Task: estimate the HSE06+D3(BJ) result for monoclinic HSbS<sub>2</sub> (C2/m, #12).
Answer: bulk modulus K 23 GPa

Task: estimate the DFT (PBEsol) result for tetragonal CoNiAg<sub>4</sub> intermetallic (P4/mmm, #123).
Answer: E<sub>form</sub> 0.3 eV/atom